First-principles data

a free-standing (101) film of 10 cation layers cut from tetragonal (P42/nmc) ZrO2, indexed on a 3.6 × 3.6 × 5.2 Å cell, bare
functional: r2SCAN+rVV10
remark: not checked against measurements
σ_surf along the 7.19 Å cell vector (tension-positive convention): 5.56 N/m
surface stress component perpendicular to the 7.19 Å axis (positive in tension): 4.77 N/m
magnitude of the surface shear stress along the 7.19 Å cell edge: 0.04 N/m